Computed values

When ordered WTaSe<sub>0.5</sub>Te<sub>3.5</sub> (Pm, #6) is calculated with rev-vdW-DF2, the average volume per atom is 25.5 Å^3/atom.

We ran PBEsol on NiSrBaAsO<sub>6</sub> (F-43m, #216) and found that its average volume per atom is 11.6 Å^3/atom.

We ran GFN1-xTB (tight binding) on ordered In<sub>0.5</sub>Ga<sub>0.5</sub>N (P3m1, #156) ((11-20)-plane biaxial strain: -3%) and found that its average volume per atom is 14.5 Å^3/atom.

We ran MACE-MPA-0 (machine-learned potential) on HfSnS4 (P-4m2) (at 6 GPa) and found that its average volume per atom is 20.1 Å^3/atom.